DFT results

formula & space group & case & theory & remark & result \\
\hline
zircon (ZrSiO4) & - & point defect Ba_Zr & DD-RSH-CAM & a further charge may be stable & highest stable defect charge state 0.00 e; lower end of the stable charge-state range -2 e \\
orthorhombic tantalum(V) nitride & - & point defect Pd_Ta, 4c Wyckoff site, 6 N neighbors, mean distance 2.08 Å & r²SCAN with HSE06 band edges & a further charge may be stable & highest stable defect charge state 3 e \\
MgZnO2 & Pmc21 & Y on Mg's site, an ordered alloy & r²SCAN with HSE06 band edges & a further charge may be stable; this method missed its lab check & highest stable defect charge state 1 e; lower end of the stable charge-state range 0.00 e \\
tetragonal PbTiO3 & P4mm & Nb on Pb's site & DD-RSH-CAM & a further charge may be stable & highest stable defect charge state 3 e; lower end of the stable charge-state range 0.00 e \\
tungsten trioxide & P2_1/c & point defect Fe_i & r²SCAN with HSE06 band edges & a lower state may be missing; a further charge may be stable & highest stable defect charge state 5 e; lower end of the stable charge-state range 1 e \\
Zn4SeS3 & P-43m & point defect Ce_Zn, alloy with ordered site occupancies & HSE & a further charge may be stable; not checked against measurements & highest stable defect charge state 1 e; lower end of the stable charge-state range 0.00 e \\
C-type Dy₂O₃ & - & Co atom occupying a Dy lattice site, on the 8a site with 6 O neighbours at a mean 2.28 Å & DD-RSH-CAM & a further charge may be stable; this method missed its lab check & highest stable defect charge state 2 e; lower end of the stable charge-state range -1 e \\
HfZrO4 & P21 & K on Zr's site, an ordered alloy & r²SCAN with HSE06 band edges & a further charge may be stable & highest stable defect charge state 1 e; lower end of the stable charge-state range -3 e \\
InAl3P4 & P-43m & point defect Ce_In, alloy with ordered site occupancies & DD-RSH-CAM & a charge may not be stable; not checked against measurements & highest stable defect charge state 1 e; lower end of the stable charge-state range 0.00 e \\
Mg3CdTe4 & P-43m & Fe on Mg's site, an ordered alloy & HSE & this method missed its lab check & highest stable defect charge state 1 e; lower end of the stable charge-state range -1 e \\
Aurivillius-phase strontium bismuth tantalate & Cmc2_1 & point defect N_O, Wyckoff 8b site, 1-fold coordinated by Ta, mean neighbour distance 1.89 Å & r²SCAN with HSE06 band edges & a further charge may be stable; this method missed its lab check & highest stable defect charge state 5 e; lower end of the stable charge-state range -1 e \\
In3AlAs4 & P-43m & point defect Pt_In, alloy with ordered site occupancies & HSE & - & highest stable defect charge state 1 e; lower end of the stable charge-state range -1 e \\